Calculated properties

[PBE0-D3(BJ)/SMD//B3LYP-D4] F⁻-induced cleavage of the Ge–O bond in a Ge(OH)3-OSiH3 cluster representing the oxide of SiGe in water, etchant at 1 mol/L, no additional explicit waters, associative path (remark: this method missed its lab check; with so few waters the barrier may be far off): maximum Gibbs energy rise from the reactants or any minimum to a later transition state at 25 °C = 64.3 kJ mol⁻¹, log10 k (Eyring, per bond, k in s⁻¹, 25 °C, 1 M etchant) = 1.5
[ωB97M-V/SMD//B3LYP-D4] the aqueous oxidation of the Si-C bond of Si(OH)2F-CH3 (a cluster model of a low-k organosilicate) by H2O2 with F⁻, 3 further explicit waters, etchant at 1 mol/L, its parts already together, multistep oxidation (remark: this method missed its lab check; probably too high, as this functional overestimates saddles with a long O-O bond): maximum Gibbs energy rise from the reactants or any minimum to a later transition state at 25 °C = 143.2 kJ mol⁻¹, base-10 logarithm of the per-bond Eyring rate in s⁻¹ at 25 °C and a pre-associated etchant concentration of 1 mol L⁻¹ = -12.3
[ωB97M-V/SMD//B3LYP-D4] splitting of the Ti–N bond of TiF3-NHTi(OH)3 (a molecular model of the oxidised surface of titanium nitride) on reaction with HCl in water, 1 M pre-complexed etchant, +3 explicit H2O, new metal-ligand bond forms first (remark: this method missed its lab check; the metal has fewer neighbors than in many solids, so may react far more easily than its film; the metal may hold too few waters; ωB97M-V's barriers on metals are below measured ones; forms with a further bridge, which can be much lower, were left out): maximum Gibbs energy rise from the reactants or any minimum to a later transition state at 25 °C = 38.0 kJ mol⁻¹, base-10 logarithm of the per-bond Eyring rate in s⁻¹ at 25 °C and a pre-associated etchant concentration of 1 mol L⁻¹ = 6.1
[LC-ωPBE-D3(BJ)/SMD//B3LYP-D4] aqueous cleavage of the Ti-N bond of Ti(OH)3-NHTi(OH)3 (a cluster model of the oxidised surface of a nitride of Ti) by water (helped by NH3), hydrolytic pathway, 1 M etchant, 3 added explicit waters (remark: this method missed its lab check; the metal has fewer neighbors than in many solids, so may react far more easily than its film; the metal may hold too few waters; ωB97M-V's barriers on metals are below measured ones; forms with a further bridge, which can be much lower, were left out): maximum Gibbs energy rise from the reactants or any minimum to a later transition state at 25 °C = 24.0 kJ mol⁻¹, log10 k (Eyring, per bond, k in s⁻¹, 25 °C, 1 M etchant) = 8.6
[r2SCAN-D4/SMD//B3LYP-D4] aqueous cleavage of the Ga-O bond of Ga(OH)2(H2O)-OIn(OH)2(H2O) (a cluster model of an oxide of In, Ga, Zn or Sn, such as IGZO or ITO) by HF2⁻, 1 M etchant, 3 more waters treated explicitly, bond from the metal to the incoming group forms first (remark: this method missed its lab check; rough, as its top isn't a saddle; the metal has fewer neighbors than in many solids, so may react far more easily than its film; the metal may hold too few waters; ωB97M-V's barriers on metals are below measured ones; forms with a further bridge, which can be much lower, were left out): maximum Gibbs energy rise from the reactants or any minimum to a later transition state at 25 °C = 39.4 kJ mol⁻¹, log10 k (Eyring, per bond, k in s⁻¹, 25 °C, 1 M etchant) = 5.9
[LC-ωPBE-D3(BJ)/SMD//B3LYP-D4] aqueous cleavage of the Si-O bond of Si(OH)3-OB(OH)2 (a cluster model of borosilicate glass) by F⁻ with NH4⁺, 1 M pre-complexed etchant, +3 explicit H2O, associative route (remark: this method missed its lab check): maximum Gibbs energy rise from the reactants or any minimum to a later transition state at 25 °C = 57.6 kJ mol⁻¹, base-10 logarithm of the per-bond Eyring rate in s⁻¹ at 25 °C and a pre-associated etchant concentration of 1 mol L⁻¹ = 2.7
[ωB97M-V/C-PCM//B3LYP-D4] aqueous cleavage of the Si-O bond of Si(CH=CH2)(CH3)2-OSiH3 (a cluster model of a silylated oxide or low-k film) by OH⁻, 3 extra explicit H2O, [etchant] = 1 M, associative pathway (remark: this method missed its lab check): maximum Gibbs energy rise from the reactants or any minimum to a later transition state at 25 °C = 63.8 kJ mol⁻¹, log10 k (Eyring, per bond, k in s⁻¹, 25 °C, 1 M etchant) = 1.6
[ωB97M-V/SMD//B3LYP-D4] the aqueous oxidation of the Zn-S bond of Zn(OH)(H2O)2-SH (a cluster model of ZnS) by H2O2, 3 further explicit waters, etchant at 1 mol/L, multistep oxidation (remark: this method missed its lab check; probably too high, as this functional overestimates saddles with a long O-O bond; the metal has fewer neighbors than in many solids, so may react far more easily than its film; the metal may hold too few waters; ωB97M-V's barriers on metals are below measured ones): maximum Gibbs energy rise from the reactants or any minimum to a later transition state at 25 °C = 126.1 kJ mol⁻¹, log10 k (Eyring, per bond, k in s⁻¹, 25 °C, 1 M etchant) = -9.3
[ωB97M-V/SMD//B3LYP-D4] the aqueous cleavage of the Sn-O bond of Sn(OH)3-OSn(OH)3 (a cluster model of SnO2) by HF, 2 further explicit waters, etchant at 1 mol/L, an alternative to the lowest path found, a path on which the metal first binds the new group (remark: this method missed its lab check; the metal has fewer neighbors than in many solids, so may react far more easily than its film; the metal may hold too few waters; ωB97M-V's barriers on metals are below measured ones; forms with a further bridge, which can be much lower, were left out): maximum Gibbs energy rise from the reactants or any minimum to a later transition state at 25 °C = 43.3 kJ mol⁻¹
[LC-ωPBE-D3(BJ)/SMD//B3LYP-D4] Ge-Ge bond cleavage in Ge(GeH3)2F-GeH3 (a cluster model of germanium) by OH⁻ in aqueous solution, 3 extra explicit H2O, [etchant] = 1 M, associative pathway (remark: this method missed its lab check; ωB97M-V's barriers for Ge and SiGe are far above those from measured etch rates): maximum Gibbs energy rise from the reactants or any minimum to a later transition state at 25 °C = 101.5 kJ mol⁻¹, log10 k (Eyring, per bond, k in s⁻¹, 25 °C, 1 M etchant) = -5.0
[ωB97M-V/SMD//B3LYP-D4] F⁻ attack on an InF2(H2O)-OIn(OH)2(H2O) cluster representing In2O3 with In–O bond rupture in aqueous medium, +3 explicit H₂O, c(etchant) = 1 mol/L, metal first coordinates the entering group, alternative to the most favorable path found (remark: this method missed its lab check; the metal has fewer neighbors than in many solids, so may react far more easily than its film; the metal may hold too few waters; ωB97M-V's barriers on metals are below measured ones; forms with a further bridge, which can be much lower, were left out): maximum Gibbs energy rise from the reactants or any minimum to a later transition state at 25 °C = 58.9 kJ mol⁻¹
[ωB97M-V/SMD//B3LYP-D4] cleavage by aqueous HF of the P–O bond in the PSG cluster model PO(OH)2-OPO(OH)2, 3 additional explicit water molecules, 1 M etchant, associative pathway, not the lowest path found (remark: this method missed its lab check; rough, as a constrained structure stands in for a saddle): maximum Gibbs energy rise from the reactants or any minimum to a later transition state at 25 °C = 88.9 kJ mol⁻¹
[PBE0-D3(BJ)/SMD//B3LYP-D4] SiON wet-etch step in which H3PO4 and H3O⁺ jointly cleave the Si-N bond of the model cluster Si(OSiH3)3-NHSiH3 in water, 1 M pre-complexed etchant, +3 explicit H2O, associative route (remark: this method missed its lab check; ωB97M-V's Si-N barriers are far below those from measured etch rates): maximum Gibbs energy rise from the reactants or any minimum to a later transition state at 25 °C = 43.7 kJ mol⁻¹, base-10 logarithm of the per-bond Eyring rate in s⁻¹ at 25 °C and a pre-associated etchant concentration of 1 mol L⁻¹ = 5.1
[ωB97M-V/SMD//B3LYP-D4] In–N bond cleavage in InCl2(H2O)-NHIn(OH)2(H2O) (a cluster model of InN) by OH⁻ in aqueous solution, hydrolytic pathway, 1 M etchant, 3 added explicit waters (remark: this method missed its lab check; the metal has fewer neighbors than in many solids, so may react far more easily than its film; the metal may hold too few waters; ωB97M-V's barriers on metals are below measured ones; forms with a further bridge, which can be much lower, were left out): maximum Gibbs energy rise from the reactants or any minimum to a later transition state at 25 °C = 58.0 kJ mol⁻¹, log10 k (Eyring, per bond, k in s⁻¹, 25 °C, 1 M etchant) = 2.6